DFT results

ωB97M-V/SMD//B3LYP-D4 gives the aqueous cleavage of the W-O bond of WO2(OH)-OWO2OH (a cluster model of WO3) by acid hydrolysis with H3O⁺ (no further explicit waters, etchant at 1 mol/L, hydrolysis) (remark: this method missed its lab check; rough, as its top isn't a saddle; the metal has fewer neighbors than in many solids, so may react far more easily than its film; the metal may hold too few waters; with so few waters the barrier may be far off; ωB97M-V's barriers on metals are below measured ones; forms with a further bridge, which can be much lower, were left out) a gas-phase electronic contribution to ΔG‡ at 25 °C of 62.3 kJ mol⁻¹, a continuum solvation contribution to the Gibbs energy of activation at 25 °C of -29.0 kJ mol⁻¹, a ΔZPE‡ at 25 °C of -2.2 kJ mol⁻¹, a thermal enthalpy contribution to the Gibbs free energy of activation at 25 °C of -1.5 kJ mol⁻¹ and an entropy term (-TΔS) of the free energy barrier at 25 °C of 3.1 kJ mol⁻¹.
ωB97M-V/SMD//B3LYP-D4 predicts that the aqueous cleavage of the B-O bond of BF2-OSi(OH)3 (a cluster model of borosilicate glass) by HF2⁻ with NH4⁺ (3 further explicit waters, etchant at 1 mol/L, its parts already together, associative path) (remark: this method missed its lab check; a lower path may exist; rough, as its top isn't a saddle) has a gas-phase electronic contribution to ΔG‡ at 25 °C of 164.6 kJ mol⁻¹, a continuum solvation contribution to the Gibbs energy of activation at 25 °C of -36.3 kJ mol⁻¹, a ΔZPE‡ at 25 °C of -7.2 kJ mol⁻¹, a thermal enthalpy contribution to the Gibbs free energy of activation at 25 °C of 7.0 kJ mol⁻¹ and an entropy term (-TΔS) of the free energy barrier at 25 °C of -18.3 kJ mol⁻¹.
ωB97M-V/SMD//B3LYP-D4 gives the breaking of the Ti-O bond in a cluster model of TiO<sub>2</sub>, Ti(OH)<sub>3</sub>-OTi(OH)<sub>3</sub>, on reaction with F⁻ in the aqueous phase (3 additional explicit water molecules, 1 M etchant, pathway in which the metal first binds the incoming group) (remark: this method missed its lab check; the metal has fewer neighbors than in many solids, so may react far more easily than its film; the metal may hold too few waters; ωB97M-V's barriers on metals are below measured ones; forms with a further bridge, which can be much lower, were left out) a gas-phase electronic contribution to ΔG‡ at 25 °C of 161.7 kJ mol⁻¹, a continuum solvation contribution to the Gibbs energy of activation at 25 °C of -121.4 kJ mol⁻¹, a ΔZPE‡ at 25 °C of -3.1 kJ mol⁻¹, a thermal enthalpy contribution to the Gibbs free energy of activation at 25 °C of -1.0 kJ mol⁻¹ and an entropy term (-TΔS) of the free energy barrier at 25 °C of 3.7 kJ mol⁻¹.
ωB97M-V/SMD//B3LYP-D4 predicts that the aqueous hydrolysis of the Si–N bond in the silicon nitride cluster model Si(NHSiH<sub>3</sub>)<sub>2</sub>F–NHSiH<sub>3</sub>, assisted by acetic acid (associative pathway, 3 additional explicit waters, etchant concentration 1 mol/L) (remark: this method missed its lab check; ωB97M-V's Si-N barriers are far below those from measured etch rates) has a gas-phase electronic contribution to ΔG‡ at 25 °C of -11.2 kJ mol⁻¹, a continuum solvation contribution to the Gibbs energy of activation at 25 °C of -9.0 kJ mol⁻¹, a ΔZPE‡ at 25 °C of 1.7 kJ mol⁻¹, a thermal enthalpy contribution to the Gibbs free energy of activation at 25 °C of -1.7 kJ mol⁻¹ and an entropy term (-TΔS) of the free energy barrier at 25 °C of 61.2 kJ mol⁻¹.
ωB97M-V/SMD//B3LYP-D4 predicts that Ge cluster model GeH<sub>2</sub>(OH)-GeH<sub>3</sub> undergoing Ge-Ge oxidation by ClO⁻ in water (1 M etchant, +3 explicit H2O, multi-step oxidation) (remark: this method missed its lab check; only the oxidant's O transfer was searched, and its Cl transfer may be much faster; ωB97M-V's barriers for Ge and SiGe are far above those from measured etch rates) has a gas-phase electronic contribution to ΔG‡ at 25 °C of -26.7 kJ mol⁻¹, a continuum solvation contribution to the Gibbs energy of activation at 25 °C of 52.4 kJ mol⁻¹, a ΔZPE‡ at 25 °C of 10.6 kJ mol⁻¹, a thermal enthalpy contribution to the Gibbs free energy of activation at 25 °C of -2.8 kJ mol⁻¹ and an entropy term (-TΔS) of the free energy barrier at 25 °C of 61.4 kJ mol⁻¹.
ωB97M-V/SMD//B3LYP-D4 predicts that the aqueous Si(OH)<sub>3</sub>-GeH<sub>3</sub> + HF + H<sub>3</sub>O⁺ reaction (Si–Ge cleavage, SiGe cluster model) (with 3 extra water molecules treated explicitly, 1 mol L⁻¹ preassembled etchant, via an associative pathway) (remark: this method missed its lab check; ωB97M-V's barriers for Ge and SiGe are far above those from measured etch rates) has a gas-phase electronic contribution to ΔG‡ at 25 °C of 72.6 kJ mol⁻¹, a continuum solvation contribution to the Gibbs energy of activation at 25 °C of -67.8 kJ mol⁻¹, a ΔZPE‡ at 25 °C of 14.7 kJ mol⁻¹, a thermal enthalpy contribution to the Gibbs free energy of activation at 25 °C of -0.3 kJ mol⁻¹ and an entropy term (-TΔS) of the free energy barrier at 25 °C of 53.8 kJ mol⁻¹.
ωB97M-V/SMD//B3LYP-D4 gives HF attack on a Ge(OH)<sub>3</sub>-OSiH<sub>3</sub> cluster representing oxidized SiGe with Ge–O bond rupture in aqueous medium (associative pathway, 4 additional explicit waters, etchant concentration 1 mol/L) (remark: this method missed its lab check) a gas-phase electronic contribution to ΔG‡ at 25 °C of -59.7 kJ mol⁻¹, a continuum solvation contribution to the Gibbs energy of activation at 25 °C of 28.2 kJ mol⁻¹, a ΔZPE‡ at 25 °C of 10.4 kJ mol⁻¹, a thermal enthalpy contribution to the Gibbs free energy of activation at 25 °C of -3.5 kJ mol⁻¹ and an entropy term (-TΔS) of the free energy barrier at 25 °C of 63.5 kJ mol⁻¹.
ωB97M-V/SMD//B3LYP-D4 gives NH<sub>2</sub>O⁻-mediated Si–O bond scission in the SiO<sub>2</sub> model cluster Si(OSiH<sub>3</sub>)<sub>2</sub>(OH)-OSiH<sub>3</sub> in water (associative pathway, 3 additional explicit waters, etchant concentration 1 mol/L) (remark: this method missed its lab check; a lower path may exist; B3LYP-D4 and ωB97M-V disagree, so the saddle may be misplaced) a gas-phase electronic contribution to ΔG‡ at 25 °C of 83.1 kJ mol⁻¹ and a continuum solvation contribution to the Gibbs energy of activation at 25 °C of -40.7 kJ mol⁻¹.